Compound & Space group & Case & Method & Remark & Result & observed \\
\hline
corundum-type indium(III) oxide & - & - & DFT-PBE & - & lattice constant a 5.575 Å; lattice constant c 14.76 Å; density 6.963 g/cm³; mean distance to the nearest neighbour 2.156 Å; mean distance from In to its 6 nearest neighbours 2.222 Å & a = 5.487, c = 14.51 Å (α, corundum), density = 7.31 g/cm³ (rhombohedral, calculated from the unit cell) \\
B33 ZrNi(001) surface & #63 & 6.0 Å film & DFT-PBEsol & - & surface energy 2.15 J/m2 & - \\
NaInSe2 & R-3m & - & vdW-DF & - & calculated band gap 1.24 eV & - \\
YGe2SbTe5 & #156 & neutral antisite Te on the Sb sublattice, 36-atom cell & DFT (LDA) & doubtful: the moment doesn't fit the electron count, so bands are partly filled on this k-mesh & net spin moment of the cell 0.554 μB; largest spin moment on one atom 0.198 μB & - \\